First-principles data

Formula  Space group  System  Theory  Remark  Result
GaAs  F-43m  in uniaxial strain normal to (111), lateral lattice held  r2SCAN  past the first instability in r2SCAN  deformation energy ΔE at 15% strain in tension 177.1 meV atom⁻¹; deformation energy ΔE at 16.5% strain in tension 204.2 meV atom⁻¹; deformation energy ΔE at 18% strain in tension 230.5 meV atom⁻¹
hcp-Re symmetric tilt GB, GB plane (10-16), tilt axis [1-210]  -  -  RPBE  the same calculation in r2SCAN missed its lab check; may depend on the cell's size  EGB 1.533 J/m²
Pca2₁ HfO2 with 12.5% Ti on the cation sites  -  σ = 0, single SQS configuration, Hf28Ti4O64  HSE06  -  direction-averaged clamped-strain static permittivity 28.0; long-axis (a) static dielectric constant, strain-clamped 22.0; strain-clamped static dielectric constant εbb 30.6; static dielectric constant along the polar c axis at fixed strain 31.4
ionizing collision of an electron with a free OsO2 molecule producing OsO + O⁺ + 2e  -  -  CCSD(T)//ωB97X-D3(BJ)  not checked against measurements; some of this molecule's thresholds have a large triples correction; a ground state's spin is unsure; lacks the spin-orbit correction  thermochemical threshold at 0 K 19.99 eV